Computed values

a-HfO2 (6.7 OH/nm²), reaction C3H9Si* + H2O → C3H10OSi + H* at a full inhibitor layer of (diethylamino)trimethylsilane (bound by SiMe3(NEt2) + H* → SiC3H9* + C4H11N; 2.5 per nm²), lateral cell area: 1.19 nm² by r2SCAN+rVV10 (remark: one patch of a glass that a learned potential made) => Si-O distance at the transition state (a bond that the reaction forms) 1.95 Å, H-O distance at the transition state (a bond that the reaction forms) 1.03 Å, O-H distance at the transition state (a bond that the reaction breaks) 1.46 Å, Si-O distance at the transition state (a bond that the reaction breaks) 1.84 Å, lower bound on the transition state's imaginary frequency 144 cm-1
a-SiO2 with Si-CH3 species at an areal density of 4.1 nm⁻², etch step (*O)2Si(CH3)2 + H2O(g) → (*O)Si(CH3)2(OH) + *OH (H2O breaking the Si-O back bond), at the silicon atom that originally has 1.64 and 1.65 Å Si-O bonds and 1.84 and 1.85 Å Si-C bonds, losing the 1.64 Å bond, 1.45 nm² per cell by r2SCAN+rVV10 (remark: one patch of a glass that a learned potential made; one site of one small amorphous model) => Si-O distance at the transition state (a bond that the reaction forms) 1.84 Å, O-H distance at the transition state (a bond that the reaction forms) 1.47 Å, O-H distance at the transition state (a bond that the reaction breaks) 1.05 Å, Si-O distance at the transition state (a bond that the reaction breaks) 2.06 Å, lower bound on the transition state's imaginary frequency 342 cm-1
Si(111) with one H on each top Si atom, etch step (*Si)SiH2Cl + H2O(g) → *SiH + SiH2Cl(OH)(g) (H2O breaking the last Si-Si back bond), lateral cell area of 1.15 nm² by r2SCAN+rVV10 => Si-O distance at the transition state (a bond that the reaction forms) 1.79 Å, Si-H distance at the transition state (a bond that the reaction forms) 2.06 Å, O-H distance at the transition state (a bond that the reaction breaks) 1.07 Å, Si-Si distance at the transition state (a bond that the reaction breaks) 2.91 Å, lower bound on the transition state's imaginary frequency 484 cm-1
clean TiN (100) facet, reaction SiPh(OMe)3 → SiPh(OMe)2* + OMe* (SiPh(OMe)3 = trimethoxy(phenyl)silane), lateral cell area: 1.16 nm² by r2SCAN+rVV10 (remark: crowded by its periodic images) => Si-O distance at the transition state (a bond that the reaction breaks) 3.57 Å, lower bound on the transition state's imaginary frequency 68 cm-1
amorphous Al2O3 with no terminating surface groups, reaction SiMe3(NMe2) → SiMe3* + NMe2* (dissociative adsorption), periodic cell with a 1.11 nm² cross section by r2SCAN+rVV10 (remark: one patch of a glass that a learned potential made) => Si-O distance at the transition state (a bond that the reaction forms) 1.88 Å, N-Al distance at the transition state (a bond that the reaction forms) 1.88 Å, Si-N distance at the transition state (a bond that the reaction breaks) 2.09 Å
amorphous MoO3 with 4.1 OH/nm² (model of the native oxide on Mo), reaction SiMe2(NMe2)2 → SiMe2(NMe2)* + NMe2* (SiMe2(NMe2)2 = bis(dimethylamino)dimethylsilane), lateral cell area: 1.46 nm² by r2SCAN+rVV10 (remark: a structure isn't fully relaxed; one patch of a glass that a learned potential made) => Si-O distance at the transition state (a bond that the reaction forms) 1.87 Å, N-Mo distance at the transition state (a bond that the reaction forms) 2.18 Å, Si-N distance at the transition state (a bond that the reaction breaks) 2.15 Å, lower bound on the transition state's imaginary frequency 60 cm-1
NH2/NH-terminated β-Si3N4(0001) (6.0 NH2/nm², 6.0 NH/nm²), etch step (*N)2(*NH)Si(SH) + H2O(g) → (*N)2(*NH)Si(OH) + H2S(g) (H2O replacing SH), periodic slab with a lateral area of 1.50 nm² by r2SCAN+rVV10 => Si-O distance at the transition state (a bond that the reaction forms) 1.86 Å, S-H distance at the transition state (a bond that the reaction forms) 2.20 Å, O-H distance at the transition state (a bond that the reaction breaks) 0.97 Å, Si-S distance at the transition state (a bond that the reaction breaks) 2.69 Å
a-Ta2O5 (4.7 OH/nm²), reaction Si(nPr)(OMe)3 → Si(nPr)(OMe)2* + OMe* (Si(nPr)(OMe)3 = trimethoxy(propyl)silane), lateral cell area: 1.27 nm² by r2SCAN+rVV10 (remark: one patch of a glass that a learned potential made; the slab has a lower form) => Si-O distance at the transition state (a bond that the reaction forms) 1.79 Å, O-Ta distance at the transition state (a bond that the reaction forms) 2.04 Å, Si-O distance at the transition state (a bond that the reaction breaks) 1.99 Å, lower bound on the transition state's imaginary frequency 35 cm-1